## bare (100) face of TiN, reaction [C5H7O2]* + Mo(CO)6 → [C5H7O2]Mo(CO)5* + CO at a full inhibitor layer of acetylacetone (enol) (bound by Hacac → C5H7O2* + ½ H2; 3.4 per nm²), 1.78 nm² cell, gas at 10 Pa
transition-state theory on optB88-vdW//r2SCAN+rVV10 results
remark: not checked against measurements; from a constrained structure, not a true saddle; its electronic state is in doubt; the final products' energy is unknown; with estimated vibrations
log10 of the site-normalized net reaction rate in s⁻¹ at 150 °C, with competing channels neglected: -46.2
log10 of the site-normalized net reaction rate in s⁻¹ at 250 °C, with competing channels neglected: -37.7
log10 of the site-normalized net reaction rate in s⁻¹ at 350 °C, with competing channels neglected: -32.0

## SiO<sub>2</sub>(101) (α-cristobalite, NH<sub>2</sub> coverage 4.9 nm⁻²), reaction N-H* + Hf(MeCp)2Me(OMe) → N-Hf(MeCp)2Me* + MeOH (Hf(MeCp)2Me(OMe) = methoxo(methyl)bis(methylcyclopentadienyl)hafnium), 1.63 nm² cell, gas at 10 Pa
transition-state theory on optB88-vdW//r2SCAN+rVV10 results
remark: r2SCAN+rVV10 missed its lab check on sticking probabilities; the slab has a lower form; the surface is metastable, as it has a lower form
log10 of the site-normalized net reaction rate in s⁻¹ at 150 °C, with competing channels neglected: -6.4
log10 of the site-normalized net reaction rate in s⁻¹ at 250 °C, with competing channels neglected: -6.1
log10 of the site-normalized net reaction rate in s⁻¹ at 350 °C, with competing channels neglected: -5.8
log10 of the site-normalized net reaction rate in s⁻¹ at 450 °C, with competing channels neglected: -5.6

## amorphous HfO2 with 6.7 OH per nm², reaction O-H* + Hf(NMe2)4 → O-Hf(NMe2)3* + HNMe2 (Hf(NMe2)4 = tetrakis(dimethylamido)hafnium) at a full inhibitor layer of imidazole (bound by imidazole + OH* → C3H3N2* + H2O; 3.3 per nm²), less one molecule per cell,, 1.19 nm² cell, gas at 10 Pa
transition-state theory on r2SCAN+rVV10 results
remark: not checked against measurements; from a constrained structure, not a true saddle; one patch of a glass that a learned potential made; with estimated vibrations
log10 of the site-normalized net reaction rate in s⁻¹ at 150 °C, with competing channels neglected: 4.1
log10 of the site-normalized net reaction rate in s⁻¹ at 250 °C, with competing channels neglected: 4.1
log10 of the site-normalized net reaction rate in s⁻¹ at 350 °C, with competing channels neglected: 3.6